DFT (PBEsol) run on ZrNbCAs (space group P-3m1), +2.4% biaxial strain in the (10-10) plane finished: near-Fermi-level density of states (DOS, window half-width ≈ 0.4 eV) = 0.388 states/eV per atom, strain-induced change in total energy = 15.37 meV/atom, avg. in-plane stress (+ = tension) = 7.266 GPa
PET-OMat-S (machine-learned potential) run on Cd2LiMgSc8Zn4 (space group P2/m, no. 10) finished: formation energy from the elements = -0.23 eV atom⁻¹
r2SCAN+D3(BJ)-ATM run on intermetallic YCu2Sn2 (space group P4/nmm, no. 129), (001) in-plane biaxial strain of +1% (remark: doubtful) finished: near-Fermi-level density of states (DOS, window half-width ≈ 0.2 eV) = 0.288 states/eV per atom
mBJ run on chalcopyrite copper aluminium disulphide, +6.75% shear deformation between [100] and [001] finished: hole eff. mass (directional harmonic avg.) = 1.628 m_e; vs experiment: unstrained CuAlS2 (I-42d): hole mass = 1.1 m_e (single crystal, heavy holes, topmost valence band V1, from exciton translation mass 1.0-1.3, exciton reflectivity analysis)
hybrid DFT (HSE06) run on Co4PSi3Y2 (space group P4mm, no. 99), spins antiparallel between neighbouring (100) planes (remark: doubtful: it includes the strain energy of another functional's geometry) finished: total energy with respect to the ferromagnetically initialised solution = 67.37 meV per Co atom
hybrid DFT (HSE06) run on YGe2 (space group P6/mmm) (remark: doubtful: it includes the strain energy of another functional's geometry) finished: formation energy from the elements = -0.52 eV atom⁻¹
DFT (LDA) run on MoAs2 (space group C2/m) finished: calculated energy gap = 0.00 eV; vs experiment: band gap = 0 eV (a metal, no gap)
hybrid DFT (HSE06) run on intermetallic ScOs2 (space group Fd-3m, no. 227) finished: formation energy from the elements = -0.32 eV atom⁻¹
rMS-RPBEl run on intermetallic V3Cr5 (space group P4/mmm, no. 123), ε_biax = +2% in the (110) plane, all other strains zero finished: near-Fermi-level density of states (DOS, window half-width ≈ 0.2 eV) = 0.645 states/eV per atom
PET-MAD-S 1.6 (machine-learned potential) run on intermetallic SrMg2Au2Al2 (space group R-3m, no. 166) finished: elastic constant C44 = 27.00 GPa, ν (Hill average) = 0.272, longitudinal wave speed cL in a polycrystal = 4.047 km/s, polycrystalline shear wave velocity = 2.266 km/s, θD^el = 267.3 K
DFT (PBEsol) run on copper cadmium hafnium selenide (Cu2CdHfSe4) (space group I-42m, no. 121) finished: calculated direct gap Eg,dir = 1.048 eV
DFT (PBEsol) run on Fe3Pd3Mn2 (space group Pmmm), +1.6% biaxial strain in the (001) plane (remark: not the ground state) finished: magnetic moment = 2.09 μB/atom
MACE-MPA-0 (machine-learned potential) run on intermetallic Ir2Pt2Ni3Al7 (space group P4/mmm, no. 123) finished: formation energy from the elements = -0.82 eV atom⁻¹
hybrid DFT (HSE06) run on BeMg2SeTe2 (space group Imm2, no. 44), ε_biax = +2.4% in the (010) plane, all other strains zero finished: average nearest-neighbor distance ⟨dNN⟩ = 2.507 angstrom, min. Te–1NN distance = 2.458 angstrom, maximum distance from Te to its first-shell neighbors = 2.458 angstrom
hybrid DFT (HSE06) run on C2A (Ca2Al2O5) (space group Immm, no. 71), in the unit cell of Sr2Al2O5 finished: calculated direct gap Eg,dir = 3.700 eV
SevenNet-0 (machine-learned potential) run on intermetallic SrCd3Al2 (space group P6/mmm, no. 191) finished: formation energy from the elements = -0.16 eV atom⁻¹
DFT (PBEsol) run on chromium carbide (Cr6C5) (space group C2/m, no. 12) finished: volume = 8.9 Å^3/atom
EAM (force field) run on intermetallic Ag5Cu3 (space group P2/m, no. 10) finished: volume = 15.2 Å^3/atom
DFT (PBEsol) run on NbAuIn (space group P63/mmc) finished: near-Fermi-level density of states (DOS, window half-width ≈ 0.2 eV) = 0.979 states/eV per atom, Voigt–Reuss–Hill shear modulus = 49.74 GPa, E_VRH = 134.9 GPa, elastic constant C11 = 230.9 GPa, elastic constant C12 = 151.0 GPa, elastic constant C13 = 109.7 GPa
rVV10 run on C3H20N4O10 (space group Fmm2, no. 42), 2 GPa (remark: without LO-TO splitting) finished: maximum zone-center phonon frequency (no LO-TO splitting) = 3384 cm^-1
SevenNet-l3i5 (machine-learned potential) run on intermetallic Fe2Co4AlIn (space group P4/nmm, no. 129) finished: volume = 12.5 Å^3/atom
r2SCAN+D3(BJ) run on intermetallic Ru2CuAl6 (space group C2/c, no. 15), -0.5% axial strain in the [010] direction finished: calculated energy gap = 0.00 eV
DFT (r2SCAN) run on BaMgAg2Au3 (space group C2) finished: volume = 21.4 Å^3/atom
r2SCAN+D3(BJ)-ATM run on MoNbAs3 (space group C2/m) (remark: doubtful: it includes the strain energy of another functional's geometry) finished: formation energy from the elements = -0.41 eV atom⁻¹